Calculated properties

crystal, symmetry, case, method, result
ZrP2S6, P4_2/m, "Br_S center, site 8k at 0.21 0.31 0.18", r2SCAN with HSE06 band edges, number of unpaired electrons in the +1 charge state 0.00; number of unpaired electrons in the 0 charge state 1; number of unpaired electrons in the -1 charge state 0.00
Ca2CuO3(001), Immm, "outermost layer O, subsurface Ca, from the bulk band edges", HSE06, conduction band minimum below the vacuum level 1.18 eV
Na2(NH3)2B12H12(10-10), P-3m1, "outermost layer H, subsurface H and NaN, from the bulk band edges", HSE06, conduction band minimum below the vacuum level 0.93 eV
NiSi3P2, P1, "(11-1) surface, ending in 2 Si over Si", r²SCAN, WF 5.14 eV
Li2CuO2(011), Immm, "outermost layer Li, subsurface O, from the bulk band edges", r²SCAN, conduction band minimum below the vacuum level 2.01 eV
Nb3TeICl6, P3m1, -, r2SCAN+rVV10, E_exfol 13.8 meV Å⁻²; exfoliation energy 53 meV per atom; vacuum potential jump across the isolated layer 0.56 eV; monolayer thickness t (top to bottom atomic plane) 3.93 Å; single-layer strain on separation from the parent crystal 0.2 %
AgAlTeS(110), Cc, "outermost layer Ag, subsurface Te, from the bulk band edges", r2SCAN+rVV10, valence band maximum below the vacuum level 5.44 eV
TbAuIn, P-62m, "(0001) surface, ending in Tb3Au over Au2In3 and, on the other side, ending in Au2In3 over Tb3Au", r²SCAN, averaged surface energy E_surf 1.28 J/m²; average isotropic surface stress (positive = tensile) 1.2 N/m